DFT results

AlScCu2Se4 (#121); r2SCAN; density 4.679 g/cm³; mean distance to the nearest neighbour 2.430 Å; lattice constant a 5.761 Å; lattice constant c 11.02 Å; mean distance from the Sc site to its 4 nearest neighbours 2.587 Å
CdBaO2 (#152); HSE06; density 5.973 g/cm³; mean distance to the nearest neighbour 2.256 Å; lattice constant a 6.144 Å; lattice constant c 7.187 Å; mean distance from Cd to its 4 nearest neighbours 2.187 Å
In2S (#164); r2SCAN; density 5.687 g/cm³; mean distance to the nearest neighbour 2.841 Å; lattice constant a 3.996 Å; lattice constant c 5.526 Å; mean distance from the S site to its 6 nearest neighbours 2.841 Å; vs measured: In2S (phase not stated): density = 5.87 g/cm³
IrPtZr2Si2 (#31); r2SCAN; density 10.70 g/cm³; mean distance to the nearest neighbour 2.559 Å; lattice constant a 3.924 Å; lattice constant b 6.614 Å; lattice constant c 7.485 Å; mean distance from the Ir site to its 12 nearest neighbours 2.822 Å
Sr3YAl8 (P3m1); r2SCAN; density 3.472 g/cm³; mean distance to the nearest neighbour 3.010 Å; lattice constant a 5.802 Å; lattice constant c 9.313 Å; mean distance from the Sr site to its 16 nearest neighbours 3.425 Å
KRb3I8 (#8); PBEsol; density 3.764 g/cm³; mean distance to the nearest neighbour 3.243 Å; lattice constant a 20.49 Å; lattice constant b 6.666 Å; lattice constant c 9.462 Å; β of the conventional cell 116.5 °
SrAgCO3F (#187); r2SCAN; density 4.311 g/cm³; mean distance to the nearest neighbour 1.800 Å; lattice constant a 5.168 Å; lattice constant c 4.571 Å; mean distance from the Ag site to its 9 nearest neighbours 2.888 Å
Al4YSr (#216), (110) in-plane biaxial strain of +0.5%; r2SCAN; density 3.613 g/cm³; mean distance to the nearest neighbour 2.997 Å; shortest distance from Al to its first shell of neighbours 2.822 Å; longest distance from Al to its first shell of neighbours 2.871 Å; strain normal to the (110) plane -0.270 %